DFT results

According to HSE06 on r2SCAN geometries, an O atom (bonded to 3 In and 1 Zn; 3.56 Å from the defect) at an O vacancy holding two H (charge 0; as two H on metals; the missing O was bonded to 3 In and 1 Zn; nearest metals In at 1.8 Å, Zn at 2.0 Å, In at 2.2 Å, In at 2.6 Å and Ga at 3.5 Å) in amorphous InGaZnO4 (remark: such values missed their lab check; a learned potential made the glass; includes a lasting rearrangement of the glass) has a ¹⁷O QCC (C_Q) of -1.93 MHz.